Calculated properties

Q: What does HSE06 (partly with r²SCAN force constants) + T-matrix and Boltzmann transport give for Mg on Si's site in 4H-SiC (space group P63mc) (4H polytype, quasi-cubic (k) Si site, charge -2, no free-carrier scattering, 1e20 defects/cm³) (remark: the same calculation in r2SCAN missed its lab check on dopants that give free carriers; the defect's scattering is probably a little low)?
A: The mean phonon-defect scattering rate at 2 THz (force-constant perturbation only) is 0.083 ns⁻¹, the mean phonon-defect scattering rate at 3 THz (force-constant perturbation only) is 0.42 ns⁻¹, the mean phonon-defect scattering rate at 4 THz (force-constant perturbation only) is 1.5 ns⁻¹, the mean phonon-defect scattering rate at 6 THz (force-constant perturbation only) is 23 ns⁻¹, the mean phonon-defect scattering rate at 8 THz (force-constant perturbation only) is 130 ns⁻¹ and the mean phonon-defect scattering rate at 12 THz (force-constant perturbation only) is 68 ns⁻¹.